crystal, space group, system, functional, remark, result
Cd7Se5Te2, I-4m2, -, PBEsol0, -, calculated widest gap near the Fermi level 1.766 eV; calculated gap between filled and empty levels 1.766 eV
In4GaAl3P8, Cm, "Tl-for-Al substitution (TlAl) (site 2 of 2), 1 in 6", hybrid DFT (HSE06), -, calculated widest gap near the Fermi level 1.958 eV; calculated gap between filled and empty levels 1.958 eV
CdZn2S3, R3m, "Hg substituting for Zn (site 1 of 2), 1 in 8", hybrid DFT (HSE06), -, calculated widest gap near the Fermi level 2.411 eV; calculated gap between filled and empty levels 2.411 eV
Ba8AgAs5, I-4, "Ge-for-As substitution (GeAs) (site 1 of 2), 5% Ge", hybrid DFT (HSE06), doubtful, calculated widest gap near the Fermi level 0.764 eV